Formula; Space group; Case; Functional; Remark; Result
Ni2MnLa; R-3m; -; r2SCAN; -; theoretical band gap 0.00 eV
ZnNaHSe; R-3m; -; r2SCAN shifted to the HSE06 gap; -; "refractive index at long wavelengths 2.13; electronic permittivity 4.54; refractive index at 589 nm 2.23; birefringence at long wavelengths 0.151; birefringence at 589 nm 0.181; Abbe number 16"
Cs3ZrF7; Cm; -; r2SCAN; -; "electron density of states mass 0.54 m_e; effective density of conduction states at 300 K 1e+19 per cm³; distance to the next conduction band 0.21 eV; hole mass 38 m_e; hole density of states mass 21 m_e; effective density of valence states at 300 K 2.4e+21 per cm³"
SnTaHf; I4/mmm; Sn-119 Moessbauer spectrometry; r2SCAN; -; "isomer shift against CaSnO3 or SnO2 (Sn) 1.56 mm/s; quadrupole splitting (Sn) 0.24 mm/s; field gradient Vzz (Sn) -2.84 ×10²¹ V/m²; field gradient's asymmetry (Sn) 0.00"
RhRuTa2; I4/mmm; -; r2SCAN; -; "elastic constant (C11) 316 GPa; elastic constant (C12) 238 GPa; elastic constant (C13) 214 GPa; elastic constant (C33) 387 GPa; elastic constant (C44) 74.4 GPa; elastic constant (C66) 65.4 GPa"
AgSc3; Imma; -; r2SCAN; -; "mean Bader basin volume (Sc) 15.5 Å³; mean Bader basin volume (Ag) 38.3 Å³"
Fe14La2C; P42/mnm; -; r2SCAN; -; "electrons per atom (filled shells, La 5d) 2.6; band centre from the Fermi level (filled shells, La 5d) -2.21 eV; electrons per atom (filled shells, La 4f) 0.2; band centre from the Fermi level (filled shells, La 4f) -1.53 eV; electrons per atom (filled shells, Fe 3d) 6.7; band centre from the Fermi level (filled shells, Fe 3d) -2.48 eV"
C10H10Cl6N2O2U; P-1; -; r2SCAN+rVV10; -; "electrons per atom (filled shells, U 5f) 2.7; band centre from the valence band top (filled shells, U 5f) -1.45 eV; electrons per atom (filled shells, C 2p) 2.7; band centre from the valence band top (filled shells, C 2p) -4.90 eV; electrons per atom (filled shells, O 2p) 4.4; band centre from the valence band top (filled shells, O 2p) -2.34 eV"
Cu5Mg; Cmmm; -; r2SCAN; -; "electrons per atom (filled shells, Cu 3d) 9.8; band centre from the Fermi level (filled shells, Cu 3d) -3.12 eV"
Sn6Ni6Mg; P6/mmm; -; r2SCAN; -; volume 16.2 Å³/atom
Zn3LaP3; Pnma; -; r2SCAN + spin-orbit coupling; -; "valence spin splitting 0.00 meV; valence spin splitting coefficient α 0.00 eV Å; conduction spin splitting 0.00 meV; conduction spin splitting coefficient α 0.00 eV Å"
MgCaRb2Sb2; P-4m2; -; r2SCAN+rVV10; -; "hole mass (in the ab plane) 1.2 m_e; hole mass (along c) 10 m_e"
Mo6Ti; R-3m; -; r2SCAN; -; "nearest neighbours (Mo–Mo) 2.68 Å; nearest neighbours (Ti–Mo) 2.73 Å"
CoFeV6; P4/mmm; -; r2SCAN; -; "plasma frequency 3.74 eV; rms Fermi velocity 3.57 ×10⁵ m/s; resistivity times mean free path 15.0 ×10⁻¹⁶ Ω m²; lowest plasma frequency 3.59 eV; highest plasma frequency 4.03 eV; resistivity times mean free path along best axis 13.5 ×10⁻¹⁶ Ω m²"
Pd3Ni3Mo; P63/m; -; r2SCAN; -; "mean Bader basin volume (Mo) 13.3 Å³; mean Bader basin volume (Ni) 11.2 Å³; mean Bader basin volume (Pd) 14.8 Å³"
PtNiLa2P2; P-6m2; -; r2SCAN; -; "shear modulus 49.2 GPa; Young's modulus 130 GPa; Poisson ratio 0.32; density 8.10 g/cm³; hydrostatic bulk modulus 117 GPa; universal anisotropy index 0.07"
PdSrSi; P213; -; r2SCAN; -; "interband ε2 (0.5 eV) 26; interband ε2 (0.75 eV) 37; interband ε2 (1 eV) 32; interband ε2 (1.25 eV) 23; interband ε2 (1.5 eV) 16; interband ε2 (2 eV) 18"
SrLaIn4; Imm2; -; r2SCAN; -; "colour CIELAB (L*) 80; colour CIELAB (a*) 1; colour CIELAB (b*) 0.00; colour CIELAB (C*) 1"
TcCsO4; Pnma; -; r2SCAN shifted to the HSE06 gap; -; "refractive index at 589 nm (along a) 1.91; refractive index at 589 nm (along b) 1.92; refractive index at 589 nm (along c) 1.92"
Sr3O6As; Cmc21; -; r2SCAN; -; volume 16.7 Å³/atom
Nb3LaO9; C2; -; r2SCAN; -; "hole mass (at 13° from [10−1]) 2.2 m_e; hole mass (at 22° from the normal to the bc plane) 2.7 m_e; hole mass (along b) 2.9 m_e"
SnVP2O8; P21/m; -; r2SCAN+U; -; "electron mass (along b) 0.48 m_e; electron mass (at 13° from the normal to the ab plane) 0.71 m_e; electron mass (at 13° from a) 0.96 m_e"
Ba2LaInS5; Cmc21; -; r2SCAN+rVV10 shifted to the HSE06 gap; -; "refractive index at long wavelengths 2.33; electronic permittivity 5.43; refractive index at 589 nm 2.47; birefringence at long wavelengths 0.040; birefringence at 589 nm 0.047; onset of direct absorption at 1 per μm 2.69 eV"
Ta3NbMo8; Immm; -; r2SCAN; metallic, and in good metals electrons carry most of the heat; "bulk over shear modulus 2.21; longitudinal sound speed 5.80 km/s; transverse sound speed 3.08 km/s; mean sound speed 3.44 km/s; Debye temperature 404 K; minimum lattice thermal conductivity 1.0 W/(m K)"